compound  symmetry  case  method  remark  calculated bandgap energy [eV]  lab value
YTiC  P4/nmm  fixed YTiO cell  HSE06  -  0.00  -
Ga4NP2As  I-42m  -  PBEsol  -  0.71  -
Cu2TeI3Br3  P1  -  LDA  doubtful: this method may have relaxed the cell to another structure than the given one  0.83  -
SrHSBr  P6_3mc  -  HSE06  -  5.18  -
PbCd2S3  Imm2  -  PBEsol  -  1.72  -
AuIrS2  R-3m  +1% uniaxial strain along [0001]  RS-DDH  -  1.62  -
gamma-MoC  P-6m2  (0001)-plane biaxial strain: +1%  HSE03  -  0.00  unstrained MoC (phase not stated): band gap = 0 eV (a metal, no gap)
SiC  P-6m2  1 GPa  HSE06  -  2.48  SiC (phase not stated) at ambient pressure: band gap = 3.0 eV (indirect)
ZnGe  P-1  on the lattice of AlGe  r2SCAN  -  0.00  -
CsKBr2  Fm-3m  -  PBEsol  -  4.13  -
CaMg5As4  P-3m1  biaxially strained by -4.5% in the (10-10) plane, cell otherwise fixed  optB88-vdW  -  0.91  -
MnMg3Se4  P-42m  -  HSE06  -  3.36  -
Cd2HgZnS4  R3m  -  r2SCAN  -  0.96  -
BiSc3S2Te4  R3m  -  r²SCAN+D3(BJ)  -  0.94  -
MgCdZn2O4  Cmmm  -  vdW-DF2  -  0.76  -
NbPt2  Immm  (001)-plane biaxial strain: -0.8%  HSE06  -  0.00  -
zinc-blende GaN  F-43m  +1.5% uniaxial strain along [111]  DD-PBE0  -  2.87  unstrained GaN (zincblende, F-43m): band gap = 3.3 eV (0 K, direct)
F  Fmmm  -  RS-DDH  -  11.17  -
Ba2SiGeO6  Fm-3m  -  DD-r²SCANH  -  2.57  -
Pb2TeI2  R-3m  -  HSE06  -  2.01  -
SnSi7  Cm  +1.6% biaxial strain in the (001) plane  HSE06  -  0.77  -
ordered In0.375Ga0.625Sb  R3m  -  PBE0-1/3+SOC  -  0.94  -
Mo3S3Se2Te  Cm  -  HSE06+D3(BJ)  -  1.11  -
YTa2Ga4  I4/mmm  -  PBEsol  -  0.00  -